Calculated properties

| Compound | Case | Theory | Remark | Lattice constant a [Å] | c lattice parameter [Å] |
|---|---|---|---|---|---|
| hexagonal wurtzite ZnO with 4.17% oxygen deficiency in the form of uncompensated vacancies | variable-cell relaxation to zero stress, Zn48O46 supercell | r²SCAN | not checked against measurements | 3.216 | 5.169 |